First-principles data

Within MACE-MPA-0 (machine-learned potential), Ge_C (next to 4 Ta and 2 Zr) in C5Ta4Zr [I4/m, tetragonal] (on 1 of 15 sublattice sites) is found to have a substitution energy of 3.62 eV.
Within PBE, Si substituting for P in Ga4As3P [P-43m] (1 in 4) (remark: doubtful) is found to have a substitution energy of 1.34 eV.